- InAlO3 (space group P63/mmc), on the lattice of InGaO3: GW (G₀W₀@PBEsol) calculated bandgap 3.5 eV
- monoclinic SrGe2SiS5 (space group Cm): HSE06@PBE calculated bandgap 1.5 eV